We ran r2SCAN+D3(BJ) on Ta_Hf (site 1 of 3) in Hf3VS8 (space group P2/m, monoclinic) (substitution level 1/6) and found that its density of states within about 0.4 eV of the Fermi energy is 0.305 states/eV per atom, its DOS spin polarization near EF is 57.52 %, its net spin magnetization integrated over the cell is 2.439 μ_B and its largest local magnetic moment (spin contribution) is 1.324 μ_B.